Computed values

monoclinic Ba₂PbZr₃O₉ (space group C2) by LAK (remark: doubtful: it includes the strain energy of another functional's geometry) → E_mix (ref. PbZrO₃ and BaZrO₃, both Amm2) 4.454 meV atom⁻¹